Calculated properties

| compound | space group | case | functional | remark | result |
|---|---|---|---|---|---|
| Nb3CN2 | P21 | As substituting for N (site 1 of 2), 1 in 8 | DFT-HSE06 | - | density of states N(E) averaged over approximately E$_F$ ± 0.4 eV 0.286 states/eV per atom |
| La3AgSnS7 | P63 | P substituting for S (site 2 of 3), 1 in 14 | DFT-HSE06 | - | calculated largest gap near E$_F$ 1.190 eV; calculated occupied-unoccupied gap 1.190 eV; cell spin magnetic moment 1 μB; largest atomic spin magnetic moment 0.454 μB |
| triclinic CsRbLi$_2$SiO$_4$ | P-1, #2 | - | SevenNet-0+D3(BJ) (machine-learned potential) | - | polycrystalline shear modulus in the Voigt-Reuss-Hill approximation 24.45 GPa; Hill Young's modulus E$_H$ 62.82 GPa; highest Gamma-point phonon wavenumber of the calculated cell 934.4 cm⁻¹; enthalpy of mixing ΔH$_{mix}$ from the P-1 end members Rb$_2$Li$_2$SiO$_4$ and Cs$_2$Li$_2$SiO$_4$ -4.128 meV per atom; ν$_H$ 0.285; longitudinal sound speed in the polycrystalline material 4.502 km s⁻¹ |
| orthorhombic HfPd$_8$Al$_2$ | Immm, #71 | - | DFT-HSE06 | doubtful: it includes the strain energy of another functional's geometry | E$_{form}$ -0.9 eV/atom |